DFT results

When the gas-phase reaction e + IF → F⁺ + I + 2e is calculated with CCSD(T)//ωB97X-D3(BJ) (remark: not checked against measurements), the thermochemical threshold energy at 0 K is 20.03 eV. We ran PBE0-D3(BJ)//ωB97X-D3(BJ) on the gas-phase dissociative electron attachment e⁻ + ZnH(OtBu) → Zn(OtBu) + H⁻ (remark: not checked against measurements) and found that its thermochemical threshold energy at 0 K is 2.72 eV. We ran ωB97M-V//ωB97X-D3(BJ) on the gas-phase ion-pair formation e⁻ + NsBu2 → CH3CH2CH(CH3)N⁺ (rearranged) + CH3CHCH2CH3⁻ + e⁻ (parent molecule: di-sec-butylaminyl radical) (remark: not checked against measurements) and found that its thermochemical threshold energy at 0 K is 9.53 eV. When the gas-phase electron-impact dissociative ionization e + HOCO → CO⁺ + OH + 2e (parent molecule: hydroxyformyl radical) is calculated with B2GP-PLYP-D3(BJ)//ωB97X-D3(BJ) (remark: not checked against measurements), the thermochemical threshold energy at 0 K is 15.09 eV.